{"formula": "Ni₂MoSi₂", "sg": "Pbcm, No. 57", "xc": "r2SCAN", "calculated E_gap [eV]": 0.0}
{"formula": "Fe₆Cu₈Sr₂O₁₅", "sg": "C2, No. 5", "xc": "r²SCAN+U", "enthalpy of formation [eV/atom]": -1.4}